The (010) surface of Pd2CoSi (space group Pnma, orthorhombic) was studied in r²SCAN, where its E_surf equals 1.75 J m-2.
BaCr2Te4 (space group P-1, triclinic) was studied in r²SCAN, where its enthalpy of formation equals -0.86 eV/atom.
RbBi3S5 (space group Pnma) was studied in r2SCAN+rVV10, where its mass per unit volume equals 5.75 g cm⁻³, its energy relative to the most stable decomposition products equals -1 meV per atom and its cohesive energy of the solid equals 3.33 eV/atom.
Within r²SCAN, antifluorite Ir2P is found to have a net spin moment of 0.00 μB/atom.
AgGeIO6 (space group P312, trigonal) was studied in r2SCAN+rVV10, where its volume per atom equals 12.6 Å^3/atom.
Mn2GaN (space group P63/mmc) was studied in PBEsol, where its largest atom-resolved magnetic moment equals 1.43 μB, its Js equals 0.00 T and its energetic preference for ferromagnetism over the lowest-lying alternative ordering equals -50 meV per magnetic atom.
Mn2PdAl (space group I4/mmm, tetragonal) was studied in r²SCAN, where its volume per atom equals 14.9 Å^3/atom.
Mg12Co3Ru5 (space group R3) was studied in r²SCAN, where its volume per atom equals 16.2 Å^3/atom.
MnFe2IrO6 (space group R-3, rhombohedral) was studied in r2SCAN+U, where its mass per unit volume equals 7.13 g cm⁻³, its energy relative to the most stable decomposition products equals 90 meV per atom and its density of states at the Fermi level equals 0.15 per eV per atom.
Within r²SCAN, Mn2Pd2B (space group P4/mmm, tetragonal) (remark: not an altermagnet) is found to have a current spin polarization along the optimal direction of 0.00 %, a maximal altermagnetic spin-splitting energy of 0.00 eV and a mean altermagnetic spin-splitting energy ⟨ΔE⟩ of 0.000 eV.
Within PBEsol, Ni2Pd4In (space group Cmmm, orthorhombic) (remark: the magnetic order is undecided) is found to have a largest atom-resolved magnetic moment of 0.76 μB, a Js of 0.00 T, an absolute value of the spin polarization at EF of 0.00 % and an energetic preference for ferromagnetism over the lowest-lying alternative ordering of 0.0 meV per magnetic atom.
RbFe3Mo2O11 (space group P321, trigonal) was studied in r2SCAN+U, where its net spin moment equals 0.00 μB/atom.
hexagonal Pd2Ge (space group P-62m) was studied in the RPA on formation and cohesion (on r2SCAN's orbitals), where its ΔEf^RPA equals -0.56 eV/atom and its atomisation energy per atom within the random phase approximation (RPA) equals 4.23 eV/atom.
CaIr2O5 (space group P-1, triclinic) was studied in r²SCAN, where its volume per atom equals 13.2 Å^3/atom.
WO(BO3) (space group C2/m, monoclinic) was studied in r2SCAN+U (remark: the magnetic order is undecided), where its largest atom-resolved magnetic moment equals 0.37 μB, its Js equals 0.16 T and its energetic preference for ferromagnetism over the lowest-lying alternative ordering equals 1 meV per magnetic atom.
K2SrTc2O5F2 (space group P4/nmm, tetragonal) was studied in r²SCAN, where its mass per unit volume equals 4.84 g cm⁻³, its energy relative to the most stable decomposition products equals 89 meV per atom and its cohesive energy of the solid equals 4.98 eV/atom.